1. Al2IrO6 in P42/mnm: r2SCAN mass loss as O2 in the first decomposition step 2.3 %
2. Ti4CuN2 in R-3m, (10-17) slab: r2SCAN work function Φ 3.7 eV
3. Ti2NbGe2 in P4/mbm, (201) slab: r2SCAN E_surf 2.0 J m-2
4. CaZn2In in Pmma: r2SCAN formation energy per atom -0.4 eV atom⁻¹
5. Sc2RuHg in Fm-3m: r2SCAN magnetization M 0.0 μ_B/atom
6. ordered Hf0.125Zr0.875 in Immm: r2SCAN mean atomic volume 23 Å³ per atom
7. NASICON-type sodium zirconium arsenate: r2SCAN formation energy per atom -2.3 eV atom⁻¹
8. LiBiSn3Te5 in R3m, (11-20) slab: HSE06, as a correction to r2SCAN+rVV10 (remark: a learned potential puts a cut that couldn't be used 0.16 J/m² lower) ionisation energy calculated with HSE06 4.42 eV, hybrid-functional (HSE06) electron affinity at the most stable facet 3.97 eV
9. PdAl3 in P21/m: r2SCAN formation energy per atom -0.5 eV atom⁻¹
10. Lu2RuAl4Ge2 in I4/mmm: r2SCAN ρ 7.03 g cm⁻³, E_hull (compound itself excluded from the hull) 4 meV atom⁻¹, atomisation energy per atom 4.81 eV atom⁻¹, electronic DOS g(EF) 0.36 per eV per atom
11. Zr4Ti3 in P63/m, (11-21) slab: r2SCAN (remark: perhaps lowered by a distortion) E_surf 1.9 J m-2
12. InGa3Al8P12 in P1: B3LYP magnetization M 0.0 μ_B/atom